DFT results

At the r²SCAN level, a tetragonal Hf₃Sn(001) slab in I4/mmm shows a surface energy σ of 1.68 J/m2.
According to r2SCAN+rVV10, a rhombohedral AcGaN(011̄2) slab in R3̄m has a surface energy σ of 1.18 J/m2.
At the r2SCAN+rVV10 level, a monoclinic Y₃Te₂S₂(001) slab in C2/m shows a surface energy σ of 0.54 J/m2.
According to r²SCAN, an orthorhombic NbCoSi(101) slab in Pnma (spin-paired calculation) has a surface energy σ of 2.84 J/m2.
At the r²SCAN level, a tetragonal Ta₃B₂(100) slab in P4/mbm shows a surface energy σ of 3.55 J/m2.
At the r²SCAN level, a rhombohedral Bi₆O₈S(0001) slab in R3̄ (remark: may be polar) shows a surface energy σ of 0.56 J/m2.
At the r²SCAN level, the (111) surface of CaTm2Te4 in P2/m shows a surface energy σ of 0.36 J/m2.
At the r²SCAN level, a monoclinic Sr₃GeBr₂(001) slab in C2/m (remark: may be polar) shows a surface energy σ of 0.46 J/m2.
At the r²SCAN level, a cubic Zr₃Al₂N(310) slab in P4₁32 shows a surface energy σ of 1.91 J/m2.
At the r²SCAN level, a rhombohedral La₃AlO₆(112̄3) slab in R3̄ shows a surface energy σ of 0.83 J/m2.
At the r²SCAN level, the (001) surface plane of monoclinic Lu₂O₂(O₂) in C2/m shows a surface energy σ of 1.19 J/m2.
According to r²SCAN, a monoclinic Hf₄ON(101̄) slab in P2₁/c has a surface energy σ of 2.19 J/m2.
According to r²SCAN, a tetragonal PdCu₅Al₂(111) slab in P4/mmm has a surface energy σ of 1.53 J/m2.
According to r²SCAN, a tetragonal Cr₅B₃(111) slab in I4/mcm (spin-paired calculation) has a surface energy σ of 3.84 J/m2.
According to r²SCAN, the (201) surface plane of monoclinic LaYO₂(O₂) in P2₁/m has a surface energy σ of 0.95 J/m2.
According to r²SCAN, a monoclinic La₃Cu₂In₃(101̄) slab in C2/m has a surface energy σ of 0.89 J/m2.
At the r²SCAN level, the (211) surface of Zn2GeS4 in I-42m shows a surface energy σ of 0.51 J/m2.
According to r²SCAN, the (0001) surface of Ca3SnTe4 in R-3m has a surface energy σ of 0.28 J/m2.
According to r²SCAN, a tetragonal Hf₄ZrC₅(001) slab in I4/m has a surface energy σ of 1.84 J/m2.
According to r2SCAN+U, a monoclinic GaCrO₃(111̄) slab in C2/c has a surface energy σ of 1.41 J/m2.
According to r2SCAN+rVV10, the (101) surface of Cs2PSe5 in P-1 has a surface energy σ of 0.19 J/m2.
According to r²SCAN, an orthorhombic CePtSi₂(110) slab in Cmcm has a surface energy σ of 1.37 J/m2.
At the r²SCAN level, a tetragonal GdMgSn(114) slab in I4/mmm shows a surface energy σ of 1.01 J/m2.
At the r²SCAN level, a double perovskite lanthanum zinc titanate(111) slab shows a surface energy σ of 1.12 J/m2.